Calculated properties

r²SCAN gives Zr2TaGa2 (P4/mbm) an enthalpy of formation of -0.53 eV/atom.
r2SCAN+rVV10 predicts that Ge₂OBr₂ (C2/m) has an enthalpy of formation of -0.80 eV/atom.
r2SCAN+rVV10 gives Hg₄PaI₅ (I4/m) an enthalpy of formation of -0.49 eV/atom.
r²SCAN gives La₅Ag₄Ga (P4/mmm) an enthalpy of formation of -0.34 eV/atom.
r²SCAN gives La₃CuAl₂O₉ (P3̄m1) an enthalpy of formation of -3.12 eV/atom.
r2SCAN+rVV10 gives C₂₀H₂₄ (R3̄) an enthalpy of formation of -0.06 eV/atom.
r2SCAN+U gives FeRhF₆ (R3̄) an enthalpy of formation of -2.21 eV/atom.
r²SCAN predicts that Ti₁₀Ge₆C (P3̄1m) has an enthalpy of formation of -0.83 eV/atom.
r²SCAN gives YbGa₂Al₂ (I4/mmm) an enthalpy of formation of -0.43 eV/atom.
r²SCAN predicts that Hf₃Cu₂Au (P4mm) has an enthalpy of formation of -0.25 eV/atom.
r2SCAN+rVV10 gives TlTeS₃ (C2/m) an enthalpy of formation of -0.12 eV/atom.
r²SCAN predicts that Sr₂Cu₆GaAl (R3̄m) has an enthalpy of formation of -0.13 eV/atom.
r2SCAN+rVV10 gives C₁₆H₁₃NO₃S₂ (P2₁) an enthalpy of formation of -0.13 eV/atom.
r²SCAN gives Zr₃Co₂Ga₃ (Cmcm) an enthalpy of formation of -0.51 eV/atom.
r²SCAN predicts that Li₂SrOs₂O₇ (I4/mmm) has an enthalpy of formation of -1.81 eV/atom.
r2SCAN+rVV10 gives C2H3CuN4S (P21/c) an enthalpy of formation of 0.07 eV/atom.
r²SCAN gives Au₆AlGe (I4/mmm) an enthalpy of formation of -0.04 eV/atom.
r2SCAN+rVV10 predicts that C₄H₆Cl₂N₂OV (P1̄) has an enthalpy of formation of -0.52 eV/atom.
r2SCAN+U gives K₂TlNi₃F₁₂ (R3̄m) an enthalpy of formation of -2.33 eV/atom.
r²SCAN predicts that Rb₃Li₂HgF₉ (P3̄m1) has an enthalpy of formation of -2.41 eV/atom.
r²SCAN predicts that SrPdGa₂ (Cmcm) has an enthalpy of formation of -0.67 eV/atom.
r2SCAN+U gives FeTiWO₆ (P4₂nm) an enthalpy of formation of -2.43 eV/atom.
r²SCAN predicts that CePrO₂Te (I4mm) has an enthalpy of formation of -3.18 eV/atom.
r2SCAN+rVV10 gives GdHIF (R3̄m) an enthalpy of formation of -2.26 eV/atom.